Calculated properties

| formula | functional | interatomic distance from bismuth to the sulfur atom of the leaving ligand in the reactant [Å] | total bond order to the leaving ligand (Wiberg-Mayer analysis) | relaxed bond stiffness (inverse compliance) of the bond being cleaved [N/m] | net Bader charge on the leaving group in the reactant [e] | bond snapping energy (electronic, unrelaxed fragments) [kJ/mol] |
|---|---|---|---|---|---|---|
| gas-phase reaction Bi(SH)3 → Bi(SH)2 + SH | PBE0-D3(BJ) | 2.518 | 0.92 | 160 | -0.40 | 249 |